r²SCAN predicts that an O atom (bonded to 1 In and 2 Ga; 2.41 Å from the defect) at an O vacancy holding one H (charge +1; as H on metal; the missing O was bonded to 1 In, 1 Ga and 1 Zn; nearest metals Zn at 1.7 Å, Ga at 2.0 Å, In at 2.6 Å, Ga at 3.1 Å and Ga at 3.2 Å) in amorphous mixed oxide of indium, gallium and zinc in the atomic proportions 1:3:2 (remark: such values missed their lab check; a learned potential made the glass) has a ¹⁷O QCC (C_Q) of 5.20 MHz and a η (EFG) of 0.64.